Formula, Case, Theory, Transition-state interatomic distance of the H–N bond made in the reaction [Å], Transition-state interatomic distance of the Fe–S bond made in the reaction [Å], TS bond length of the S–H bond that is cleaved [Å], TS bond length of the shorter of the two Fe–N bonds that are cleaved [Å], "Transition-state interatomic distance of the Fe–N bond broken in the reaction, larger of two values [Å]", Lower bound on the imaginary mode frequency at the first-order saddle point [cm-1]
α-cristobalite SiO2(101) with 4.9 single silanols per nm², "reaction O-Fe(iPr-amd)* + H2S → O-Fe(SH)* + HiPr-amd (co-reactant's ligand exchange; following O-H* + Fe(iPr-amd)2 → O-Fe(iPr-amd)* + HiPr-amd; the grafted Fe is bonded to one O and one OH of the surface; iPr-amd = N,N'-diisopropylacetamidinato), 1.63 nm² cell", r2SCAN+rVV10, 1.69, 2.54, 1.43, 2.06, 2.26, 148